Computed values

[DFT-HSE06] hexagonal NaBaP (sodium barium phosphide) (P-62m, no. 189): net magnetic moment = 0.00 μB per atom
[r2SCAN+rVV10] tetragonal Sc-Pt compound Sc3Pt2 (P4/mbm, no. 127): volume = 19.4 Å³ per atom
[r2SCAN+rVV10] hexagonal scandium monotelluride (P63/mmc, no. 194): ratio of the second-greatest to the greatest of the three principal plasma energies = 1, share of sunlight that a flat surface absorbs = 50 %, transmittance of daylight through a film 200 nm thick = 1 %, plasmonic quality −ε1/ε2 at 555 nm = 0.00, reflectance at 555 nm = 20 %, contrast of the reflectance between polarisations at 555 nm = 10 points
[r2SCAN+U] tetragonal Ni4P3O12 (I-42d, no. 122), temperature: 100, grain: 60: share of the heat-carrying phonons' scattering that is by four-phonon collisions at 100 K by the Boltzmann equation in r2SCAN+U = 0.70 %, free path beyond which half of the heat is carried at 100 K by the Boltzmann equation in r2SCAN+U = 271.2 nm